First-principles data

Q: What does PBEsol give for TiSi<sub>2</sub>O<sub>6</sub> (C222)?
A: The a-axis lattice constant is 5.156 Å, the length of lattice vector b is 9.436 Å, the c-axis lattice parameter is 5.825 Å, the density ρ is 2.344 g/cc and the average nearest-neighbor distance is 1.643 Å.

Q: What does PBE give for CrPC (R-3m)?
A: The N(E) within ~0.2 eV of E<sub>F</sub> is 0.673 states/eV per atom.

Q: What does PBE give for CdZn<sub>5</sub>O<sub>6</sub> (P3m1) (lattice parameters set to MgZn<sub>5</sub>O<sub>6</sub> values)?
A: The average nearest-neighbor distance is 1.976 Å and the average distance from the Cd site to its 4 nearest neighbors is 2.147 Å.

Q: What does PET-OMAD-S (machine-learned potential) give for CdHgSeTe (P3m1)?
A: The volume per atom is 31.5 Å^3/atom.

Q: What does PBE give for CoRu2Ni (P-6m2)?
A: The formation energy per atom is 0.14 eV atom⁻¹.

Q: What does PBEsol give for Nb<sub>3</sub>Mo<sub>3</sub>PtAl (Pmm2) (uniaxial strain ∥ [100]: -3%)?
A: The a-axis lattice constant is 4.879 Å, the length of lattice vector b is 5.083 Å, the c-axis lattice parameter is 5.057 Å, the density ρ is 10.44 g/cc, the average nearest-neighbor distance is 2.553 Å and the shortest bond length from Mo to its first coordination sphere is 2.418 Å.

Task: estimate the PET-OMAD-S (machine-learned potential) result for TiPt<sub>3</sub>Si<sub>4</sub> (Pm).
Answer: bulk modulus K 171 GPa

Task: estimate the PBE result for CdNi<sub>3</sub>O<sub>4</sub> (Pm-3m).
Answer: magnetic moment 0.73 μB/atom

Q: What does LDA give for ordered Ga<sub>0.5</sub>Al<sub>0.5</sub>As (P3m1)?
A: The VRH shear modulus G is 43.15 GPa, the Young's modulus (Voigt–Reuss–Hill average) is 108.4 GPa, the single-crystal elastic constant C11 is 137.7 GPa, the single-crystal elastic constant C12 is 48.78 GPa and the single-crystal elastic constant C13 is 33.49 GPa.

Task: estimate the PET-OMat-S+D3(BJ) (machine-learned potential) result for ordered W<sub>0.25</sub>Mo<sub>0.75</sub>S<sub>2</sub> (P-6m2).
Answer: formation energy per atom -1.00 eV atom⁻¹

Q: What does PBE give for tungsten monophosphide (P6<sub>3</sub>mc)?
A: The formation energy per atom is 0.12 eV atom⁻¹.

Task: estimate the PET-OMat-S+D3(BJ) (machine-learned potential) result for W2Se3Te (P-3m1) (P-3m1 order with 5% unlike pairs).
Answer: volume per atom 21.1 Å^3/atom